Calculated properties

* Si diffusion along the Σ5 (310)[001] symmetric tilt grain boundary in fcc Rh: DFT-PBEsol (remark: the same calculation in r2SCAN missed its lab check) ΔE<sub>sub</sub> of Si relative to the most stable Si state there 0.00 eV, ΔE(Si_Rh–V_Rh) vs. the lowest-energy Si configuration there 1.32 eV, ΔE of the Si interstitial or interstitialcy vs. the most stable Si configuration there 0.08 eV
* Si grain-boundary diffusion in the (10-13)[1-210] symmetric tilt GB of HCP Ru: RPBE (remark: the same calculation in r2SCAN missed its lab check) ΔE<sub>sub</sub> of Si relative to the most stable Si state there 0.00 eV, ΔE(Si_Ru–V_Ru) vs. the lowest-energy Si configuration there 1.70 eV, ΔE of the Si interstitial or interstitialcy vs. the most stable Si configuration there 1.32 eV